formula, space group, method, net magnetic moment [μB/atom]
MgHg2Cd2Te5, I-4m2, r2SCAN+rVV10, 0.00
TaPd12In3, Cmmm, DFT (r2SCAN), 0.00